Crystal	Symmetry	Functional	Remark	Energy relative to the composition-weighted average of Ge2As2O and Ti2As2O in their Cmc21 forms [meV/atom]
TiGeAs2O	P21	r2SCAN	doubtful: it includes the strain energy of another functional's geometry	105.7